{"compound": "an O vacancy in amorphous Ga2O3", "system": "180-atom sample no. 8, Fermi level at the conduction band minimum, against ½O2", "method": "HSE06 (relaxed in HSE06)", "remark": "a learned potential made the glass; not checked against measurements", "formation energy at the most stable site (charge +2) [eV]": 4.28, "formation energy at the most stable site (charge 0) [eV]": 2.84}
{"compound": "H at an interstitial site in amorphous In-Zn oxide (In:Zn = 5:1 at. ratio)", "system": "model 1 (174 atoms/cell), Fermi level at EC, reservoir ½H2", "method": "DFT-r2SCAN", "remark": "a learned potential made the glass; not checked against measurements; the trap may ionise in a larger cell; includes a lasting rearrangement of the glass", "formation energy at the most stable site (charge -1, as a hydroxyl beside two trapped electrons) [eV]": 0.27}
{"compound": "interstitial H in amorphous In-Ga-Zn oxide (In:Ga:Zn = 1:3:2)", "system": "168-atom sample no. 2, Fermi level at the conduction band minimum, against ½H2", "method": "DFT-HSE06", "remark": "a learned potential made the glass; not checked against measurements", "formation energy at the most stable site (charge +1) [eV]": -0.69, "formation energy at the most stable site (charge -1, counting only the hydride at -1) [eV]": 0.57}
{"compound": "missing oxygen atom in amorphous In-Ga oxide with an In-to-Ga atomic ratio of 1:2", "system": "model 7 (180 atoms/cell), Fermi level at EC, reservoir ½O2", "method": "DD-PBE0", "remark": "a learned potential made the glass; not checked against measurements", "formation energy at the most stable site (charge +2) [eV]": 2.80, "formation energy at the most stable site (charge 0) [eV]": 2.47}
{"compound": "H_i in a melt-quenched a-InGaZnO4 model, dT/dt = -3 K/ps during the quench", "system": "model 8 (168 atoms/cell), Fermi level at EC, reservoir ½H2", "method": "HISS", "remark": "a learned potential made the glass; not checked against measurements; includes a lasting rearrangement of the glass", "formation energy at the most stable site (charge -1, as a hydroxyl beside two trapped electrons) [eV]": 0.42}
{"compound": "H at an interstitial site in amorphous In-Zn oxide (In:Zn = 1:2 at. ratio)", "system": "model 1 (156 atoms/cell), Fermi level at EC, reservoir ½H2", "method": "DFT-HSE06", "remark": "a learned potential made the glass; not checked against measurements; includes a lasting rearrangement of the glass", "formation energy at the most stable site (charge -1, as a hydroxyl beside two trapped electrons) [eV]": 0.63}
{"compound": "missing oxygen atom in amorphous Ga-Zn oxide with an Ga-to-Zn atomic ratio of 1:5", "system": "model 1 (150 atoms/cell), Fermi level at EC, reservoir ½O2", "method": "DFT-HSE06", "remark": "a learned potential made the glass; not checked against measurements", "formation energy at the most stable site (charge 0) [eV]": 2.95}
{"compound": "V_O defect in amorphous In-Ga-Zn oxide, In/Ga/Zn = 5/1/6", "system": "sample-averaged, Fermi level at the conduction band minimum (n-type limit), ½O2 reference", "method": "DFT-HSE06", "remark": "a learned potential made the glass; not checked against measurements", "formation energy at the most stable site (charge +2) [eV]": 1.67, "formation energy at the most stable site (charge 0) [eV]": 2.46}
{"compound": "missing oxygen atom in amorphous In-Ga oxide with an In-to-Ga atomic ratio of 2:1", "system": "model 6 (180 atoms/cell), Fermi level at EC, reservoir ½O2", "method": "DD-PBE0", "remark": "a learned potential made the glass; not checked against measurements; corrected for the glass's own relaxation", "formation energy at the most stable site (charge +2) [eV]": 2.07}
{"compound": "missing oxygen atom in amorphous In-Ga oxide with an In-to-Ga atomic ratio of 3:1", "system": "sample-averaged, Fermi level at the conduction band minimum (n-type limit), ½O2 reference", "method": "HISS", "remark": "a learned potential made the glass; not checked against measurements", "formation energy at the most stable site (charge +2) [eV]": 2.15, "formation energy at the most stable site (charge 0) [eV]": 2.64}
{"compound": "H at an interstitial site in amorphous In-Ga oxide (In:Ga = 1:5 at. ratio)", "system": "model 1 (180 atoms/cell), Fermi level at EC, reservoir ½H2", "method": "DFT-r2SCAN", "remark": "a learned potential made the glass; not checked against measurements", "formation energy at the most stable site (charge +1) [eV]": -0.68, "formation energy at the most stable site (charge -1, counting only the hydride at -1) [eV]": 0.68}
{"compound": "H_i in a-In-Ga-Zn-O (In:Ga:Zn = 10:1:1)", "system": "model 1 (177 atoms/cell), Fermi level at EC, reservoir ½H2", "method": "HSE06 (relaxed in HSE06)", "remark": "a learned potential made the glass; not checked against measurements", "formation energy at the most stable site (charge +1) [eV]": -1.85, "formation energy at the most stable site (charge -1, counting only the hydride at -1) [eV]": 0.87}
{"compound": "missing oxygen atom in amorphous In-Zn oxide with an In-to-Zn atomic ratio of 1:1", "system": "model 3 (162 atoms/cell), Fermi level at EC, reservoir ½O2", "method": "DFT-HSE06", "remark": "a learned potential made the glass; not checked against measurements", "formation energy at the most stable site (charge +2) [eV]": 1.25, "formation energy at the most stable site (charge 0) [eV]": 2.59}
{"compound": "missing oxygen atom in amorphous In-Zn oxide with an In-to-Zn atomic ratio of 1:3", "system": "model 4 (153 atoms/cell), Fermi level at EC, reservoir ½O2", "method": "DD-PBE0", "remark": "a learned potential made the glass; not checked against measurements", "formation energy at the most stable site (charge +2) [eV]": 2.78, "formation energy at the most stable site (charge 0) [eV]": 2.58}
{"compound": "interstitial H in amorphous In-Ga-Zn oxide (In:Ga:Zn = 2:1:2)", "system": "161-atom sample no. 7, Fermi level at the conduction band minimum, against ½H2", "method": "DFT-HSE06", "remark": "a learned potential made the glass; not checked against measurements", "formation energy at the most stable site (charge +1) [eV]": -1.37, "formation energy at the most stable site (charge -1, counting only the hydride at -1) [eV]": 0.79}
{"compound": "V_O defect in amorphous In-Ga-Zn oxide, In/Ga/Zn = 3/1/2", "system": "model 6 (168 atoms/cell), Fermi level at EC, reservoir ½O2", "method": "DFT-HSE06", "remark": "a learned potential made the glass; not checked against measurements", "formation energy at the most stable site (charge +2) [eV]": 1.64}
{"compound": "H_i in a-In-Ga-Zn-O (In:Ga:Zn = 5:1:3)", "system": "model 2 (168 atoms/cell), Fermi level at EC, reservoir ½H2", "method": "DFT-HSE06", "remark": "a learned potential made the glass; not checked against measurements; includes a lasting rearrangement of the glass", "formation energy at the most stable site (charge -1, as a hydroxyl beside two trapped electrons) [eV]": 0.00}
{"compound": "missing oxygen atom in amorphous In-Zn oxide with an In-to-Zn atomic ratio of 2:1", "system": "model 8 (168 atoms/cell), Fermi level at EC, reservoir ½O2", "method": "HISS", "remark": "a learned potential made the glass; not checked against measurements", "formation energy at the most stable site (charge +2) [eV]": 2.27, "formation energy at the most stable site (charge 0) [eV]": 2.94}
{"compound": "H at an interstitial site in a-In2O3", "system": "model 4 (180 atoms/cell), Fermi level at EC, reservoir ½H2", "method": "DD-PBE0", "remark": "a learned potential made the glass; not checked against measurements; includes a lasting rearrangement of the glass", "formation energy at the most stable site (charge -1, as a hydroxyl beside two trapped electrons) [eV]": -0.26}
{"compound": "H_i in a-In-Ga-Zn-O (In:Ga:Zn = 1:4:1)", "system": "model 4 (174 atoms/cell), Fermi level at EC, reservoir ½H2", "method": "HISS", "remark": "a learned potential made the glass; not checked against measurements", "formation energy at the most stable site (charge +1) [eV]": -0.71, "formation energy at the most stable site (charge -1, counting only the hydride at -1) [eV]": 0.31, "formation energy at the most stable site (charge -1, as a hydroxyl beside two trapped electrons) [eV]": -0.63}
{"compound": "H_i in a-In-Ga-Zn-O (In:Ga:Zn = 1:1:4)", "system": "model 6 (156 atoms/cell), Fermi level at EC, reservoir ½H2", "method": "DFT-HSE06", "remark": "a learned potential made the glass; not checked against measurements", "formation energy at the most stable site (charge +1) [eV]": -0.99, "formation energy at the most stable site (charge -1, counting only the hydride at -1) [eV]": 0.65, "formation energy at the most stable site (charge -1, as a hydroxyl beside two trapped electrons) [eV]": 0.44}
{"compound": "H_i in a-In-Ga-Zn-O (In:Ga:Zn = 4:2:3)", "system": "model 5 (168 atoms/cell), Fermi level at EC, reservoir ½H2", "method": "DFT-HSE06", "remark": "a learned potential made the glass; not checked against measurements; the trap may ionise in a larger cell; includes a lasting rearrangement of the glass", "formation energy at the most stable site (charge -1, as a hydroxyl beside two trapped electrons) [eV]": 0.38}
{"compound": "missing oxygen atom in amorphous Ga-Zn oxide with an Ga-to-Zn atomic ratio of 2:1", "system": "model 6 (168 atoms/cell), Fermi level at EC, reservoir ½O2", "method": "DD-PBE0", "remark": "a learned potential made the glass; not checked against measurements; corrected for the glass's own relaxation", "formation energy at the most stable site (charge 0) [eV]": 2.71}
{"compound": "V_O defect in amorphous In-Ga-Zn oxide, In/Ga/Zn = 4/1/1", "system": "model 2 (174 atoms/cell), Fermi level at EC, reservoir ½O2", "method": "HSE06 (relaxed in HSE06)", "remark": "a learned potential made the glass; not checked against measurements; corrected for the glass's own relaxation", "formation energy at the most stable site (charge +2) [eV]": 1.84}
{"compound": "interstitial H in amorphous In-Ga-Zn oxide (In:Ga:Zn = 2:2:1)", "system": "168-atom sample no. 4, Fermi level at the conduction band minimum, against ½H2", "method": "DFT-HSE06", "remark": "a learned potential made the glass; not checked against measurements; includes a lasting rearrangement of the glass", "formation energy at the most stable site (charge -1, as a hydroxyl beside two trapped electrons) [eV]": -0.74}
{"compound": "H_i in a-In-Ga-Zn-O (In:Ga:Zn = 3:2:1)", "system": "model 5 (174 atoms/cell), Fermi level at EC, reservoir ½H2", "method": "HSE06 (relaxed in HSE06)", "remark": "a learned potential made the glass; not checked against measurements", "formation energy at the most stable site (charge +1) [eV]": -0.84, "formation energy at the most stable site (charge -1, counting only the hydride at -1) [eV]": 0.99}
{"compound": "interstitial H in amorphous In-Ga oxide (In:Ga = 1:1)", "system": "180-atom sample no. 1, Fermi level at the conduction band minimum, against ½H2", "method": "HISS", "remark": "a learned potential made the glass; not checked against measurements", "formation energy at the most stable site (charge +1) [eV]": -0.85, "formation energy at the most stable site (charge -1, counting only the hydride at -1) [eV]": 0.35}
{"compound": "H_i in a-In-Ga-Zn-O (In:Ga:Zn = 1:2:1)", "system": "model 2 (171 atoms/cell), Fermi level at EC, reservoir ½H2", "method": "HISS", "remark": "a learned potential made the glass; not checked against measurements", "formation energy at the most stable site (charge +1) [eV]": -0.56, "formation energy at the most stable site (charge -1, counting only the hydride at -1) [eV]": 0.19}
{"compound": "H_i in a-In-Sn-Zn-O (In:Sn:Zn = 3:1:2)", "system": "model 4 (145 atoms/cell), Fermi level at EC, reservoir ½H2", "method": "DFT-r2SCAN", "remark": "a learned potential made the glass; not checked against measurements", "formation energy at the most stable site (charge +1) [eV]": -1.28, "formation energy at the most stable site (charge -1, counting only the hydride at -1) [eV]": 1.16}
{"compound": "interstitial H in amorphous In-W oxide (In:W = 14:1)", "system": "156-atom sample no. 1, Fermi level at the conduction band minimum, against ½H2", "method": "HISS", "remark": "a learned potential made the glass; not checked against measurements", "formation energy at the most stable site (charge +1) [eV]": -1.33, "formation energy at the most stable site (charge -1, counting only the hydride at -1) [eV]": 0.86}
{"compound": "V_O defect in amorphous In-Ga-Zn oxide, In/Ga/Zn = 2/1/1", "system": "model 4 (171 atoms/cell), Fermi level at EC, reservoir ½O2", "method": "DD-PBE0", "remark": "a learned potential made the glass; not checked against measurements", "formation energy at the most stable site (charge 0) [eV]": 2.50}
{"compound": "H at an interstitial site in amorphous Ga-Zn oxide (Ga:Zn = 1:2 at. ratio)", "system": "model 7 (156 atoms/cell), Fermi level at EC, reservoir ½H2", "method": "DFT-r2SCAN", "remark": "a learned potential made the glass; not checked against measurements", "formation energy at the most stable site (charge +1) [eV]": -1.12, "formation energy at the most stable site (charge -1, counting only the hydride at -1) [eV]": 0.24}